DFT results

At the r2SCAN level, La3AuAl3Sn2 in P-62m shows a plasma frequency of 2.95 eV, a Fermi velocity v<sub>F</sub> (rms) of 4.26 ×10⁵ m/s, a product of electrical resistivity ρ and carrier mean free path λ of 25.1 ×10⁻¹⁶ Ω m², a lowest Drude plasma frequency of 2.40 eV, a largest principal plasma frequency of 3.18 eV and a ρ<sub>0λ</sub> along the best axis of 22.0 ×10⁻¹⁶ Ω m².
At the r2SCAN+rVV10 level, Ba2SnBr in C2/m shows a plasma frequency of 0.52 eV, a Fermi velocity v<sub>F</sub> (rms) of 2.56 ×10⁵ m/s, a product of electrical resistivity ρ and carrier mean free path λ of 496 ×10⁻¹⁶ Ω m², a lowest Drude plasma frequency of 0.36 eV, a largest principal plasma frequency of 0.60 eV and a ρ<sub>0λ</sub> along the best axis of 358 ×10⁻¹⁶ Ω m².
At the r2SCAN level, MgAu<sub>6</sub> in No. 123 shows a plasma frequency of 6.34 eV, a Fermi velocity v<sub>F</sub> (rms) of 10.4 ×10⁵ m/s, a product of electrical resistivity ρ and carrier mean free path λ of 13.5 ×10⁻¹⁶ Ω m², a lowest Drude plasma frequency of 6.15 eV, a largest principal plasma frequency of 6.71 eV and a ρ<sub>0λ</sub> along the best axis of 12.2 ×10⁻¹⁶ Ω m².
According to r2SCAN+rVV10, Te<sub>3</sub>Se in No. 123 has a plasma frequency of 10.17 eV, a Fermi velocity v<sub>F</sub> (rms) of 14.7 ×10⁵ m/s, a product of electrical resistivity ρ and carrier mean free path λ of 7.08 ×10⁻¹⁶ Ω m², a lowest Drude plasma frequency of 9.97 eV, a largest principal plasma frequency of 10.27 eV and a ρ<sub>0λ</sub> along the best axis of 6.98 ×10⁻¹⁶ Ω m².
According to r2SCAN, Ti<sub>2</sub>Ni<sub>2</sub>Pd<sub>2</sub>InAl in No. 115 has a plasma frequency of 3.68 eV, a Fermi velocity v<sub>F</sub> (rms) of 3.07 ×10⁵ m/s, a product of electrical resistivity ρ and carrier mean free path λ of 11.8 ×10⁻¹⁶ Ω m², a lowest Drude plasma frequency of 3.62 eV, a largest principal plasma frequency of 3.79 eV and a ρ<sub>0λ</sub> along the best axis of 11.8 ×10⁻¹⁶ Ω m².
At the r2SCAN level, Pd<sub>5</sub>AuSe<sub>8</sub> in No. 216 shows a plasma frequency of 2.73 eV, a Fermi velocity v<sub>F</sub> (rms) of 3.48 ×10⁵ m/s and a product of electrical resistivity ρ and carrier mean free path λ of 24.5 ×10⁻¹⁶ Ω m².
At the r2SCAN level, Y4ScIn2 in R-3m shows a plasma frequency of 2.20 eV, a Fermi velocity v<sub>F</sub> (rms) of 2.56 ×10⁵ m/s, a product of electrical resistivity ρ and carrier mean free path λ of 27.9 ×10⁻¹⁶ Ω m², a lowest Drude plasma frequency of 2.08 eV, a largest principal plasma frequency of 2.42 eV and a ρ<sub>0λ</sub> along the best axis of 23.9 ×10⁻¹⁶ Ω m².
According to r2SCAN, Au<sub>2</sub>Zn<sub>2</sub>Al in No. 59 has a plasma frequency of 7.69 eV, a Fermi velocity v<sub>F</sub> (rms) of 11.7 ×10⁵ m/s, a product of electrical resistivity ρ and carrier mean free path λ of 10.1 ×10⁻¹⁶ Ω m², a lowest Drude plasma frequency of 6.22 eV, a largest principal plasma frequency of 8.40 eV and a ρ<sub>0λ</sub> along the best axis of 8.52 ×10⁻¹⁶ Ω m².
According to r2SCAN, Pd<sub>6</sub>Zn in No. 166 has a plasma frequency of 4.47 eV, a Fermi velocity v<sub>F</sub> (rms) of 2.97 ×10⁵ m/s, a product of electrical resistivity ρ and carrier mean free path λ of 9.18 ×10⁻¹⁶ Ω m², a lowest Drude plasma frequency of 4.35 eV, a largest principal plasma frequency of 4.70 eV and a ρ<sub>0λ</sub> along the best axis of 9.10 ×10⁻¹⁶ Ω m².
According to r2SCAN, LaMnGe<sub>2</sub> in No. 11 has a plasma frequency of 2.30 eV, a Fermi velocity v<sub>F</sub> (rms) of 2.83 ×10⁵ m/s, a product of electrical resistivity ρ and carrier mean free path λ of 29.9 ×10⁻¹⁶ Ω m², a lowest Drude plasma frequency of 2.01 eV, a largest principal plasma frequency of 2.66 eV and a ρ<sub>0λ</sub> along the best axis of 23.5 ×10⁻¹⁶ Ω m².
According to r2SCAN, Ta<sub>2</sub>GaC in No. 160 has a plasma frequency of 5.14 eV, a Fermi velocity v<sub>F</sub> (rms) of 6.56 ×10⁵ m/s, a product of electrical resistivity ρ and carrier mean free path λ of 13.1 ×10⁻¹⁶ Ω m², a lowest Drude plasma frequency of 2.57 eV, a largest principal plasma frequency of 6.03 eV and a ρ<sub>0λ</sub> along the best axis of 9.66 ×10⁻¹⁶ Ω m².
At the r2SCAN level, Cu<sub>8</sub>ZnAl<sub>4</sub> in No. 25 shows a plasma frequency of 5.77 eV, a Fermi velocity v<sub>F</sub> (rms) of 8.53 ×10⁵ m/s, a product of electrical resistivity ρ and carrier mean free path λ of 13.5 ×10⁻¹⁶ Ω m², a lowest Drude plasma frequency of 4.99 eV, a largest principal plasma frequency of 6.91 eV and a ρ<sub>0λ</sub> along the best axis of 10.1 ×10⁻¹⁶ Ω m².
According to r2SCAN, Sr<sub>2</sub>IrZn<sub>6</sub> in No. 164 has a plasma frequency of 4.22 eV, a Fermi velocity v<sub>F</sub> (rms) of 5.76 ×10⁵ m/s, a product of electrical resistivity ρ and carrier mean free path λ of 16.7 ×10⁻¹⁶ Ω m², a lowest Drude plasma frequency of 4.13 eV, a largest principal plasma frequency of 4.41 eV and a ρ<sub>0λ</sub> along the best axis of 15.8 ×10⁻¹⁶ Ω m².
According to r2SCAN, BaIrCu<sub>2</sub> in No. 160 has a plasma frequency of 3.97 eV, a Fermi velocity v<sub>F</sub> (rms) of 5.59 ×10⁵ m/s, a product of electrical resistivity ρ and carrier mean free path λ of 18.0 ×10⁻¹⁶ Ω m², a lowest Drude plasma frequency of 2.13 eV, a largest principal plasma frequency of 4.62 eV and a ρ<sub>0λ</sub> along the best axis of 13.1 ×10⁻¹⁶ Ω m².
At the r2SCAN level, Zr<sub>3</sub>Pd<sub>2</sub>Zn<sub>4</sub> in No. 66 shows a plasma frequency of 3.65 eV, a Fermi velocity v<sub>F</sub> (rms) of 4.12 ×10⁵ m/s, a product of electrical resistivity ρ and carrier mean free path λ of 17.1 ×10⁻¹⁶ Ω m², a lowest Drude plasma frequency of 2.15 eV, a largest principal plasma frequency of 5.55 eV and a ρ<sub>0λ</sub> along the best axis of 8.15 ×10⁻¹⁶ Ω m².
At the r2SCAN level, Mg<sub>2</sub>Rh<sub>5</sub>GaP<sub>2</sub> in No. 127 shows a plasma frequency of 3.86 eV, a Fermi velocity v<sub>F</sub> (rms) of 5.22 ×10⁵ m/s, a product of electrical resistivity ρ and carrier mean free path λ of 19.3 ×10⁻¹⁶ Ω m², a lowest Drude plasma frequency of 2.33 eV, a largest principal plasma frequency of 5.82 eV and a ρ<sub>0λ</sub> along the best axis of 8.98 ×10⁻¹⁶ Ω m².